Simulation summary

When C<sub>8</sub>H<sub>3</sub>Cl<sub>2</sub>CuNO<sub>4</sub> [No. 14] is calculated with r2SCAN+rVV10, the field gradient Vzz (Cu) is -16.5 ×10²¹ V/m², the field gradient's asymmetry (Cu) is 0.25, the quadrupole coupling size (Cu) is 87.9 MHz, the highest NQR line (Cu) is 44.4 MHz, the field gradient Vzz (N) is -5.69 ×10²¹ V/m² and the field gradient's asymmetry (N) is 0.02.
When K2Ag2TiTe4 [C222] is calculated with r2SCAN+rVV10, the field gradient Vzz (K) is -0.63 ×10²¹ V/m², the field gradient's asymmetry (K) is 0.83, the quadrupole coupling size (K) is 0.922 MHz, the highest NQR line (K) is 0.511 MHz, the field gradient Vzz (Ti) is -0.86 ×10²¹ V/m² and the field gradient's asymmetry (Ti) is 0.23.
When SrAg<sub>3</sub>Ge [No. 107] is calculated with r2SCAN meta-GGA, the field gradient Vzz (Sr) is -2.17 ×10²¹ V/m², the field gradient's asymmetry (Sr) is 0.00, the quadrupole coupling size (Sr) is 16.0 MHz, the highest NQR line (Sr) is 2.67 MHz, the field gradient Vzz (Ge) is 4.51 ×10²¹ V/m² and the field gradient's asymmetry (Ge) is 0.00.
We ran r2SCAN meta-GGA on LiGd(CN<sub>2</sub>)<sub>2</sub> [No. 11] and found that its field gradient Vzz (Li) is 0.153 ×10²¹ V/m², its field gradient's asymmetry (Li) is 0.47, its quadrupole coupling size (Li) is 0.148 MHz, its highest NQR line (Li) is 0.077 MHz, its field gradient Vzz (Gd) is 12.6 ×10²¹ V/m² and its field gradient's asymmetry (Gd) is 0.42.
When BaMg<sub>2</sub>Au<sub>4</sub>Zn [No. 166] is calculated with r2SCAN meta-GGA, the field gradient Vzz (Ba) is -6.29 ×10²¹ V/m², the field gradient's asymmetry (Ba) is 0.00, the quadrupole coupling size (Ba) is 35.9 MHz, the highest NQR line (Ba) is 17.9 MHz, the field gradient Vzz (Mg) is 1.28 ×10²¹ V/m² and the field gradient's asymmetry (Mg) is 0.00.
We ran r2SCAN meta-GGA on Y2MgN [P63/mmc] and found that its field gradient Vzz (N) is 0.34 ×10²¹ V/m², its field gradient's asymmetry (N) is 0.00, its quadrupole coupling size (N) is 0.166 MHz and its highest NQR line (N) is 0.125 MHz.
We ran r2SCAN meta-GGA on SrRh<sub>2</sub>InGe [No. 129] and found that its field gradient Vzz (Sr) is 2.77 ×10²¹ V/m², its field gradient's asymmetry (Sr) is 0.00, its quadrupole coupling size (Sr) is 20.4 MHz, its highest NQR line (Sr) is 3.41 MHz, its field gradient Vzz (In) is -3.54 ×10²¹ V/m² and its field gradient's asymmetry (In) is 0.00.
When Rb<sub>3</sub>Cu<sub>2</sub>Br<sub>2</sub>Cl<sub>5</sub> [No. 139] is calculated with r2SCAN+U+rVV10, the field gradient Vzz (Cu) is 9.02 ×10²¹ V/m², the field gradient's asymmetry (Cu) is 0.00, the quadrupole coupling size (Cu) is 48.0 MHz, the highest NQR line (Cu) is 24.0 MHz, the field gradient Vzz (Br) is 28.1 ×10²¹ V/m² and the field gradient's asymmetry (Br) is 0.00.
When Mg<sub>2</sub>ZnMoN<sub>4</sub> [No. 121] is calculated with r2SCAN meta-GGA, the field gradient Vzz (N) is 1.87 ×10²¹ V/m², the field gradient's asymmetry (N) is 0.31, the quadrupole coupling size (N) is 0.926 MHz and the highest NQR line (N) is 0.767 MHz.
We ran r2SCAN meta-GGA on La<sub>2</sub>HfCo<sub>9</sub> [No. 166] and found that its field gradient Vzz (La) is -10.8 ×10²¹ V/m², its field gradient's asymmetry (La) is 0.00, its quadrupole coupling size (La) is 53.9 MHz, its highest NQR line (La) is 11.5 MHz, its field gradient Vzz (Hf) is 20.5 ×10²¹ V/m² and its field gradient's asymmetry (Hf) is 0.00.
When Ti4AlGe7 [I-4m2] is calculated with r2SCAN meta-GGA, the field gradient Vzz (Al) is -0.98 ×10²¹ V/m², the field gradient's asymmetry (Al) is 0.00, the quadrupole coupling size (Al) is 3.48 MHz and the highest NQR line (Al) is 1.04 MHz.
We ran r2SCAN+U+rVV10 on mohrite ((NH<sub>4</sub>)<sub>2</sub>Fe(SO<sub>4</sub>)<sub>2</sub>·6H<sub>2</sub>O) and found that its field gradient Vzz (N) is 0.51 ×10²¹ V/m², its field gradient's asymmetry (N) is 0.58, its quadrupole coupling size (N) is 0.253 MHz, its highest NQR line (N) is 0.226 MHz, its field gradient Vzz (Fe) is 19.3 ×10²¹ V/m² and its field gradient's asymmetry (Fe) is 0.27.
We ran r2SCAN meta-GGA on La<sub>2</sub>Pd<sub>5</sub> [No. 66] and found that its field gradient Vzz (La) is -9.81 ×10²¹ V/m², its field gradient's asymmetry (La) is 0.91, its quadrupole coupling size (La) is 48.9 MHz and its highest NQR line (La) is 9.53 MHz.
When TaNb<sub>14</sub>In [No. 123] is calculated with r2SCAN meta-GGA, the field gradient Vzz (In) is -0.50 ×10²¹ V/m², the field gradient's asymmetry (In) is 0.00, the quadrupole coupling size (In) is 9.32 MHz and the highest NQR line (In) is 1.55 MHz.
When HoBe<sub>3</sub>As<sub>3</sub> [No. 148] is calculated with r2SCAN meta-GGA, the field gradient Vzz (Be) is -0.105 ×10²¹ V/m², the field gradient's asymmetry (Be) is 0.29, the quadrupole coupling size (Be) is 0.134 MHz, the highest NQR line (Be) is 0.068 MHz, the field gradient Vzz (As) is 2.98 ×10²¹ V/m² and the field gradient's asymmetry (As) is 0.99.
We ran r2SCAN+rVV10 on C<sub>16</sub>H<sub>20</sub>MnN<sub>8</sub>O<sub>6</sub> [No. 2] and found that its field gradient Vzz (Mn) is -1.62 ×10²¹ V/m², its field gradient's asymmetry (Mn) is 0.17, its quadrupole coupling size (Mn) is 12.9 MHz and its highest NQR line (Mn) is 3.85 MHz.
We ran r2SCAN meta-GGA on CsAcGeO<sub>4</sub> [No. 11] and found that its field gradient Vzz (Ge) is -4.72 ×10²¹ V/m², its field gradient's asymmetry (Ge) is 0.18, its quadrupole coupling size (Ge) is 22.3 MHz and its highest NQR line (Ge) is 3.72 MHz.
We ran r2SCAN meta-GGA on DyAl3(BO3)4 [R32] and found that its field gradient Vzz (Al) is -0.34 ×10²¹ V/m², its field gradient's asymmetry (Al) is 0.49, its quadrupole coupling size (Al) is 1.21 MHz and its highest NQR line (Al) is 0.346 MHz.
When Y<sub>8</sub>CuZn<sub>2</sub> [No. 12] is calculated with r2SCAN meta-GGA, the field gradient Vzz (Cu) is -0.69 ×10²¹ V/m², the field gradient's asymmetry (Cu) is 0.58, the quadrupole coupling size (Cu) is 3.66 MHz, the highest NQR line (Cu) is 1.93 MHz, the field gradient Vzz (Zn) is -4.22 ×10²¹ V/m² and the field gradient's asymmetry (Zn) is 0.54.
We ran r2SCAN+rVV10 on Ba3FeUS6 [R-3c] and found that its field gradient Vzz (Ba) is 5.59 ×10²¹ V/m², its field gradient's asymmetry (Ba) is 0.58, its quadrupole coupling size (Ba) is 31.9 MHz, its highest NQR line (Ba) is 16.8 MHz, its field gradient Vzz (Fe) is -13.5 ×10²¹ V/m² and its field gradient's asymmetry (Fe) is 0.11.
We ran r2SCAN+rVV10 on RbBaTaS<sub>4</sub> [No. 62] and found that its field gradient Vzz (Rb) is 1.64 ×10²¹ V/m², its field gradient's asymmetry (Rb) is 0.18, its quadrupole coupling size (Rb) is 5.28 MHz, its highest NQR line (Rb) is 2.65 MHz, its field gradient Vzz (Ba) is 7.38 ×10²¹ V/m² and its field gradient's asymmetry (Ba) is 0.94.
When monoclinic RbMnTiCl6 [C2/c, monoclinic] is calculated with r2SCAN+U+rVV10, the field gradient Vzz (Rb) is -2.82 ×10²¹ V/m², the field gradient's asymmetry (Rb) is 0.16, the quadrupole coupling size (Rb) is 9.09 MHz, the highest NQR line (Rb) is 4.56 MHz, the field gradient Vzz (Mn) is 0.49 ×10²¹ V/m² and the field gradient's asymmetry (Mn) is 0.64.
When Zr<sub>3</sub>Pd<sub>2</sub>ZnAl<sub>3</sub> [No. 189] is calculated with r2SCAN meta-GGA, the field gradient Vzz (Zr) is 5.13 ×10²¹ V/m², the field gradient's asymmetry (Zr) is 0.56, the quadrupole coupling size (Zr) is 21.9 MHz, the highest NQR line (Zr) is 6.21 MHz, the field gradient Vzz (Pd) is 8.11 ×10²¹ V/m² and the field gradient's asymmetry (Pd) is 0.00.
When Sr<sub>3</sub>HfGe<sub>2</sub>O<sub>9</sub> [No. 164] is calculated with r2SCAN meta-GGA, the field gradient Vzz (Hf) is -3.73 ×10²¹ V/m², the field gradient's asymmetry (Hf) is 0.00, the quadrupole coupling size (Hf) is 304 MHz, the highest NQR line (Hf) is 65.1 MHz, the field gradient Vzz (Ge) is 0.51 ×10²¹ V/m² and the field gradient's asymmetry (Ge) is 0.00.
When Fr<sub>2</sub>PtH<sub>6</sub> [No. 225] is calculated with r2SCAN meta-GGA, the field gradient Vzz (Fr) is 0.00 ×10²¹ V/m², the field gradient Vzz (Pt) is 0.00 ×10²¹ V/m², the field gradient Vzz (H) is 1.30 ×10²¹ V/m², the field gradient's asymmetry (H) is 0.00, the quadrupole coupling size (H) is 0.090 MHz and the highest NQR line (H) is 0.068 MHz.
We ran r2SCAN meta-GGA on Nb<sub>3</sub>AuGa [No. 198] and found that its field gradient Vzz (Nb) is 4.95 ×10²¹ V/m², its field gradient's asymmetry (Nb) is 0.88, its quadrupole coupling size (Nb) is 38.3 MHz, its highest NQR line (Nb) is 5.96 MHz, its field gradient Vzz (Ga) is -3.80 ×10²¹ V/m² and its field gradient's asymmetry (Ga) is 0.00.
When Y<sub>3</sub>NiZn<sub>3</sub>Ge<sub>2</sub> [No. 189] is calculated with r2SCAN meta-GGA, the field gradient Vzz (Zn) is -4.99 ×10²¹ V/m², the field gradient's asymmetry (Zn) is 0.27, the quadrupole coupling size (Zn) is 14.7 MHz, the highest NQR line (Zn) is 4.35 MHz, the field gradient Vzz (Ge) is -10.2 ×10²¹ V/m² and the field gradient's asymmetry (Ge) is 0.00.
When Sr<sub>2</sub>ScPt<sub>7</sub>P<sub>3</sub> [No. 119] is calculated with r2SCAN meta-GGA, the field gradient Vzz (Sr) is 1.74 ×10²¹ V/m², the field gradient's asymmetry (Sr) is 0.84, the quadrupole coupling size (Sr) is 12.9 MHz, the highest NQR line (Sr) is 2.02 MHz, the field gradient Vzz (Sc) is -0.17 ×10²¹ V/m² and the field gradient's asymmetry (Sc) is 0.00.
We ran r2SCAN+rVV10 on Na<sub>2</sub>PbSnS<sub>4</sub> [No. 31] and found that its field gradient Vzz (Sn) is 7.19 ×10²¹ V/m² and its field gradient's asymmetry (Sn) is 0.64.
When C<sub>14</sub>H<sub>8</sub>Br<sub>2</sub>O<sub>2</sub> [No. 18] is calculated with r2SCAN+rVV10, the field gradient Vzz (O) is -17.6 ×10²¹ V/m², the field gradient's asymmetry (O) is 0.28, the quadrupole coupling size (O) is 10.9 MHz, the highest NQR line (O) is 3.22 MHz, the field gradient Vzz (Br) is 72.5 ×10²¹ V/m² and the field gradient's asymmetry (Br) is 0.10.
When Ni<sub>6</sub>RhPd [No. 123] is calculated with r2SCAN meta-GGA, the field gradient Vzz (Rh) is -0.61 ×10²¹ V/m², the field gradient's asymmetry (Rh) is 0.00, the field gradient Vzz (Pd) is -0.35 ×10²¹ V/m², the field gradient's asymmetry (Pd) is 0.00, the quadrupole coupling size (Pd) is 5.53 MHz and the highest NQR line (Pd) is 1.66 MHz.
We ran r2SCAN meta-GGA on Fe2Rh3Zn [P4/mmm] and found that its field gradient Vzz (Fe) is 1.30 ×10²¹ V/m², its field gradient's asymmetry (Fe) is 0.00, its field gradient Vzz (Zn) is -0.75 ×10²¹ V/m², its field gradient's asymmetry (Zn) is 0.00, its quadrupole coupling size (Zn) is 2.21 MHz and its highest NQR line (Zn) is 0.662 MHz.